DFT results

GLLB-SC gives W2Mo2SSe7 [P3m1] (+1% biaxial strain in the (0001) plane) a harmonic mean of the directional hole effective masses of 1.163 mₑ.
DFT (r2SCAN) predicts that LaTiNO2 [I2_12_12_1] (+3% biaxial strain in the (001) plane, other dimensions held) has an elastic strain energy of 29.93 meV atom⁻¹ and an average in-plane normal stress (+ tensile, − compressive) of 12.45 GPa.
PET-OMAD-S+D3(BJ) (machine-learned potential) predicts that Cs4CdAs2 [R-3m] has a ΔHf of -0.4 eV/atom.
DFT (PBEsol) gives Mg2Zn4Se5Te [Cm] (-1% biaxial strain in the (100) plane) an electron effective mass m* of 0.12 mₑ.